Simulation summary

F interstitial in 3:1:1 (In:Ga:Zn) amorphous In-Ga-Zn oxide, site of a threefold-coordinated fluoride anion at charge -1, F bound to In at 2.20 and 2.23 Å and Zn at 2.25 Å, EF at the bottom of the conduction band, ½F₂ reference | DD-PBE0 (remark: a learned potential made the glass; not checked against measurements; one site in one model) | E^f (q = -1): -2.94 eV
SiF2I adsorbed on Ni/Si-terminated NiSi(111) | optB88-vdW//rev-vdW-DF2 (remark: the same calculation in rev-vdW-DF2 missed its lab check) | ΔE_form (ref. HF(g), SiH₄(g), HI(g), H₂(g)): -4.45 eV
SiH₂F adsorbed at the Si-terminated (011) face of MnP-structured RhSi, with axes b < a < c | r2SCAN+rVV10//rev-vdW-DF2 (remark: the same calculation in rev-vdW-DF2 missed its lab check; some starts fell apart, so it may be short-lived) | reaction energy to form it from the gases HF, SiH₄ and H₂: -2.52 eV
O vacancy close to the GaN(0001)/Al₂O₃ interface, 1.7 Å deep in a-Al₂O₃ on N-face GaN (0001̄), interface 2, 3 Al neighbours, Fermi level at the GaN valence-band maximum, chemical potential from the O₂ molecule | DFT (r2SCAN) (remark: one site in one model; the defect moves or rebonds away from this site; not checked against measurements) | defect formation energy E_f for q = 0: 6.27 eV